MoVSe4 in Pm; r2SCAN+D3(BJ); average interlayer distance d: 6.273 Å
RuB in P-6m2, N substituting for B, 5.56% N; DFT-PBEsol; D(E) averaged from about 0.4 eV below to about 0.4 eV above EF: 0.306 states/eV per atom